| compound | case | theory | remark | Fermi energy relative to the Ge VBM at which charge states +2 and 0 are equally stable [eV] |
|---|---|---|---|---|
| regular Ge-Ge bond with added 2 H near the interface of GeO₂ on Ge(001) (model 2) | 0.0 Å from interface 1 on the Ge side | HISS | one site in one model; the passivant doesn't stay bonded at the defect; the defect moves or rebonds away from this site; the same calculation in HSE06 missed its lab check | 0.03 |